1. freestanding (100)-oriented monoclinic ZrO2 (P21/c) thin film with a thickness of 3 cation layers, no adsorbates: r²SCAN+rVV10 (remark: not checked against measurements) mean bond length of O bound to 2 cations (at the face with the lower vacuum level) 1.99 Å, mean Bader charge of O bound to 2 cations (at the face with the lower vacuum level) -1.27 e, mean bond length of O bound to 3 cations (at the face with the lower vacuum level) 2.17 Å, mean Bader charge of O bound to 3 cations (at the face with the lower vacuum level) -1.36 e
2. non-crystalline TiO2 with 4.1 surface OH groups per square nanometer, reaction O-H* + MoCl5 → O-MoCl4* + HCl at a full inhibitor layer of bis(dimethylamino)dimethylsilane (bound by SiMe2(NMe2)2 + H* → SiC4H12N* + C2H7N; 2.0 per nm²), 1.46 nm² surface unit cell, gas-phase pressure of 10 Pa: transition-state theory on optB88-vdW//r²SCAN+rVV10 (remark: not checked against measurements; one patch of a glass that a learned potential made; the adsorbed precursor is ionized, so this holds only at about one per cell; with estimated vibrations) Arrhenius activation energy of the reaction from the adsorbed state (400 °C) 0.55 eV, log10 of the rate constant of the reaction from the adsorbed state in s⁻¹ (400 °C) 8.4
3. non-crystalline HfO2 with 6.7 surface OH groups per square nanometer, reaction [C4H10N]* + HfCp(NMe2)3 → NMe2* + [C4H10N]Hf(C5H5)(NMe2)2 (HfCp(NMe2)3 = (cyclopentadienyl)tris(dimethylamido)hafnium) at a full inhibitor layer of butylamine (bound by BuNH2 + OH* → C4H10N* + H2O; 4.2 per nm²), less one molecule per cell,, 1.19 nm² supercell: optB88-vdW//r²SCAN+rVV10 (remark: not checked against measurements; one patch of a glass that a learned potential made) reaction energy (from the separated reactants to the separated products) 0.33 eV
4. the CsCl-type RhAl(110) / 8 Cl atoms per nm² / CsCl-type RhAl(110) junction, listed from the bottom up, close-packed rows parallel: r2SCAN (remark: this method missed its lab check; an idealized interface) work of separation (at the weakest cut) 0.24 J/m²
5. Si(111) surface with each topmost Si atom bonded to one H atom, etch step (*Si)3Si(OH) + H2O(g) → (*Si)2Si(OH)2 + *SiH (H2O breaking the Si-Si back bond), 1.15 nm² surface cell: HSE06-D3(BJ)//r²SCAN+rVV10 (remark: its k-points omit Γ, so the gap may be too wide) theoretical gap of the thin slab with its surface states (before the step) 1.84 eV, highest occupied level of the slab (before the step, relative to vacuum) -5.22 eV, lowest unoccupied level of the slab (before the step, relative to vacuum) -3.38 eV, theoretical gap of the thin slab with its surface states (at the transition state) 1.58 eV, theoretical gap of the thin slab with its surface states (with the products adsorbed) 1.91 eV
6. neutral S atom interacting with a neutral Ar atom in vacuum, S → Ar (at rest), vs. E_lab, classical scattering on the repulsive part of V(r), lowest state found: scalar-relativistic r²SCAN (remark: not checked against measurements) nuclear stopping cross section (at 180 eV) 298 eV Å², nuclear stopping cross section (at 541 eV) 514 eV Å², nuclear stopping cross section (at 1803 eV) 737 eV Å², nuclear stopping cross section (at 5408 eV) 949 eV Å²
7. amorphous multicomponent oxide with In, Ga and Zn cations in a mole ratio of 10:1:1, Zn atom (bonded to 5 O at 1.99 to 2.09 Å), quenched, defect-free, sample ID 4: r²SCAN with semicore states (remark: such values missed their lab check; a learned potential made the glass) quadrupole coupling C_Q of ⁶⁷Zn 21.6 MHz
8. neutral Ge atom interacting with a neutral Se atom in vacuum, lowest electronic state found, relative to the separated-atom limit: scalar-relativistic LDA (remark: not checked against measurements) interaction energy (0.25 Å apart) 10988.2 eV, interaction energy (0.3 Å apart) 7157.6 eV, interaction energy (0.35 Å apart) 4741.7 eV, interaction energy (0.4 Å apart) 3294.5 eV, interaction energy (0.45 Å apart) 2360.8 eV, interaction energy (0.5 Å apart) 1715.1 eV
9. the reaction MoHO2I* + H* → MoO2I* + H2* on Mo(110): optB88-vdW//rev-vdW-DF2 (remark: the same calculation in rev-vdW-DF2 missed its lab check; only an estimate, as no saddle converged) activation barrier from the separately adsorbed reactants 1.31 eV
10. W impurity at the hcp Ru (11-21)[1-100] symmetric tilt GB, Ru-site substitution, solute areal density 2.39 nm⁻²: PBEsol + Landauer transport (remark: the same calculation in r2SCAN missed its lab check on pure metals' clean boundaries; may not be converged) specific resistance added to the clean boundary's 0.053 fΩ m², specific resistance 0.451 fΩ m², mean electron reflection probability 41.3 %, Landauer conductance per area 0.9159 ×10¹⁵ S/m²
11. non-crystalline Ga-Zn oxide of metal composition Ga:Zn = 1:5, 11 O atoms (those within 4 Å of the defect) at an O vacancy (charge +2; the missing O was bonded to 1 Ga and 2 Zn; nearest metals Zn at 2.0 Å, Ga at 2.0 Å, Zn at 2.5 Å, Zn at 3.2 Å and Ga at 3.2 Å): r2SCAN (remark: not checked against measurements; a learned potential made the glass; without the cell's charged background, about 0.2 eV higher per unit of positive charge) mean initial-state O 1s binding-energy shift (relative to the same atoms without the defect) 0.35 eV
12. gas-phase dissociative ionization e⁻ + SiMe2(vinyl) → SiMe2⁺ + C2H3 + 2 e⁻: ωB97M-V//ωB97X-D3(BJ) (remark: not checked against measurements) thermochemical threshold energy at 0 K 10.74 eV
13. the reaction MoO(OH)Br2* → MoO2Br2* + H* on Si-terminated Mo3Si(110): rev-vdW-DF2 O-H distance in the transition state (breaking bond) 1.30 Å, magnitude of the transition state's imaginary frequency (rigid slab) 1430 cm-1, net Bader charge on the adsorbate in the transition state -2.50 e, zero-point correction to the forward barrier -0.20 eV
14. tetragonal stannous oxide, substitutional La on the Sn site (La_Sn): DD-RSH-CAM + a hydrogenic model with r²SCAN's band mass (remark: an unsure finite-size correction; less sure for a partly filled d or f shell; the host's gap may be too wide; this method missed its lab check) transition level above valence band (+1/0) 0.49 eV, transition level below conduction band (+1/0) 0.01 eV
15. gaseous RuO2F⁺, triplet, cation of: fluorodioxoruthenium: r²SCAN-D4//ωB97X-D3(BJ) (remark: the singlet is spin-contaminated, so the true gap may differ much; a ground state's spin is unsure) electronic energy of the singlet relative to the triplet 0.06 eV
16. the gas-phase dissociative electron attachment e⁻ + B(iPr)Cl2 → BCl2⁻ + iPr: ωB97M-V//ωB97X-D3(BJ) (remark: not checked against measurements) thermochemical threshold energy at 0 K 2.86 eV
17. interstitial hydrogen in amorphous InGaZnO4 quenched at 3 K/ps, 168-atom supercell, sample 3: HSE06 (relaxed in HSE06) (remark: a learned potential made the glass; the activation energy is too high, to judge by measurements) long-range migration barrier from the deepest site (charge +1) 1.21 eV
18. gaseous HfBr2⁻, doublet, anion of: hafnium dibromide: ωB97X-D3(BJ) zero-point energy 0.031 eV
19. adsorbed CHCHC on Co/Si-terminated CoSi(100): r²SCAN+rVV10//rev-vdW-DF2 (remark: the same calculation in rev-vdW-DF2 missed its lab check; the slab's lower magnetic state isn't used) formation energy (against CH4(g) and H2(g)) 4.02 eV
20. the reaction Mo(NH)F* → MoNF* + H* on Mo/N-terminated β-Mo2N(001): harmonic transition-state theory on r²SCAN+rVV10//rev-vdW-DF2 (remark: the same calculation in rev-vdW-DF2 missed its lab check on barriers) log10 of the forward rate constant in s⁻¹ (200 °C) 1.5, log10 of the forward rate constant in s⁻¹ (300 °C) 3.5, log10 of the forward rate constant in s⁻¹ (400 °C) 5.0, log10 of the backward rate constant in s⁻¹ (300 °C, per site at unit coverages) 3.7
21. amorphous multicomponent oxide with In, Ga and Zn cations in a mole ratio of 5:1:3, O atom (bonded to 2 In and 2 Zn; 3.86 Å from the defect) at interstitial H (charge -1; as H on metal; nearest metals Zn at 1.7 Å, Ga at 1.7 Å, Zn at 2.8 Å, Zn at 2.9 Å and Ga at 3.1 Å): r2SCAN (remark: not checked against measurements; a learned potential made the glass; usually not the lowest form at this charge; includes a lasting rearrangement of the glass; without the cell's charged background, about 0.2 eV higher per unit of positive charge; with the core hole its sign may differ) initial-state O 1s binding-energy shift (relative to its element's mean in the defect-free film) -0.17 eV, initial-state O 1s binding-energy shift (relative to the same atom without the defect) -0.13 eV
22. a-Ga2O3, O atom (bonded to 3 Ga; 3.10 Å from the defect) at interstitial H (charge -1; as H on metal; nearest metals Ga at 1.7 Å, Ga at 1.8 Å, Ga at 2.6 Å, Ga at 3.2 Å and Ga at 3.4 Å): LAK on r²SCAN geometries (remark: such values missed their lab check; a learned potential made the glass; usually not the lowest form at this charge) quadrupole coupling C_Q of ¹⁷O 4.39 MHz
23. Ta3N5 (Cmcm), interstitial Ti, with chemical potentials relative to the elements of -3.09 eV for Ti: r²SCAN with HSE06 band edges (remark: a lower state may be missing; not checked against measurements) formation energy with Fermi level at valence band top (charge +4) -5.11 eV, formation energy with Fermi level at valence band top (charge +3) -3.60 eV, formation energy with Fermi level at valence band top (charge +2) -1.94 eV, formation energy with Fermi level at valence band top (charge +1) 0.24 eV, formation energy with Fermi level at valence band top (charge 0) 2.42 eV, formation energy with Fermi level in mid gap -0.57 eV
24. PSG with a 1:8 P:Si atomic ratio (modeled as Si32P4O74), reaction Si-O + NH3 → Si-NH2 + H-O of one molecule with one Si-O bond, one typical bond, r = 1.6 Å, θ(Si–O–Si) = 161°, nearest neighbors of attacked Si: 4 O, of leaving O: 2 Si: r²SCAN+rVV10 (remark: this method missed its lab check on reaction energies; the glass is a bond-switching model; other bonds change too; the attacked bond doesn't fully break) reaction energy (from the free gas and the empty glass, negative if favourable) 0.72 eV
25. indium-doped wurtzite Al0.83Sc0.17N (12.5% of cation sites), fully relaxed, single Al34Sc8In6N48 SQS: LDA (remark: the same calculation in r2SCAN+rVV10 missed its lab check) electromechanical coupling kt² 11.6 %
26. quartz (silicon dioxide) (P3221, no. 154), substitutional Al on the Si site (Al_Si), charge +1, spin 1, about C2 symmetry, nucleus: O with 2 Si at 1.59 to 1.63 Å, 2.54 Å from the atom with the most spin, mean of 2 alike: HSE06 (remark: HSE06, which gave the structure, may spread the hole too far) net p spin on the atom (in its PAW sphere) 0.068 electrons
27. non-crystalline Ga-Zn oxide of metal composition Ga:Zn = 1:1, O atom (neighbours Ga at 1.80 Å (which has 4 O), Ga at 1.86 Å (4 O), Zn at 2.00 Å (4 O); 2.24 Å from the defect) at an O vacancy (charge +1; the missing O was bonded to 1 Ga and 2 Zn; nearest metals Zn at 1.6 Å, Zn at 2.0 Å, Ga at 2.8 Å, Ga at 3.2 Å and Ga at 3.4 Å): r2SCAN (remark: not checked against measurements; a learned potential made the glass; this form is never the stable one in HSE06) isotropic ¹⁷O hyperfine coupling -51.8 MHz, principal ¹⁷O hyperfine value (smallest in size) -44.8 MHz, principal ¹⁷O hyperfine value (middle in size) -44.8 MHz, principal ¹⁷O hyperfine value (largest in size) -65.8 MHz
28. the reactant complex of the gas-phase reaction MoOCl4 + HOSiH2OSiH2OH → MoO(OSiH2OSiH2OH)Cl3 + HCl, singlet; path: proton relay through the neighboring OH; second reactant: a molecular model of a pair of neighbouring silanols; surface modeled: silica: PBE0-D3(BJ)//ωB97X-D3(BJ) (remark: not checked against measurements) enthalpy at 298 K relative to the separated reactants -64.4 kJ/mol
29. orthorhombic titanium disilicide (Cmcm, no. 63), random vacancies on the Si sublattice, defect-to-lattice-site ratio 12.1:100, corresponding to 18% of the silicon positions: PBEsol typical distance from Ti to the nearest Ti 3.14 Å, typical distance from Ti to the nearest Si 2.51 Å, typical distance from Si to the nearest Si 2.44 Å
30. polar Pca2₁ phase of Hf0.5Zr0.5O2 with 3.12 cat.% Ta and N on 1.56% of anion sites, fully relaxed, single Zr16Hf15TaO63N SQS: HSE06 (remark: not checked against measurements) Hill bulk modulus 214 GPa, Hill shear modulus 114 GPa
31. ruthenium film strained to the in-plane lattice constant of bare TiC(100): r²SCAN+rVV10 (remark: this method missed its lab check on wetting) energy per atom to add monolayer 1 from the unstrained bulk metal (negative if it wets) 1.34 eV, energy per atom to add monolayer 2 from the unstrained bulk metal -0.13 eV, energy per atom to add monolayer 3 from the unstrained bulk metal 0.62 eV, change in surface energy from the first monolayer, against the bulk metal 2.30 J/m², binding energy per atom of the first monolayer against free atoms (positive if bound) 5.33 eV
32. reaction Si(NH2)(NHSiH3)3 + H2O → SiH3(NH2) + Si(OH)(NH2)(NHSiH3)2 in aqueous solution, 1 M undissociated species in pure water, implicit solvent only: DLPNO-CCSD(T)/CBS//B3LYP-D4 plus ωB97M-V/SMD solvation (remark: checked against only a few measurements) Gibbs energy of reaction at 25 °C -39.2 kJ/mol